Computed values

Crystal; Symmetry; Theory; Formation energy [eV atom⁻¹]
LiAgHgSiSe3Te; P1; HSE06; -0.54
NiRhAl2; R3m; PET-OMat-S (machine-learned potential); -0.29